First-principles data

The (110) surface of SrLaCoH6 [F-43m] (7.7 Å film) was studied in DFT (r2SCAN) (remark: doubtful), where its magnetic moment equals 0.22 μB per atom.